Calculated properties

We ran r²SCAN+rVV10 on Er1 S6 Sb2 Tl3 (C2/m, monoclinic) and found that its formation energy is -0.83 eV per atom.
When H8 I6 N2 Pt1 (Fm-3m, cubic) is calculated with r²SCAN+rVV10, the volume is 20.2 Å³ per atom.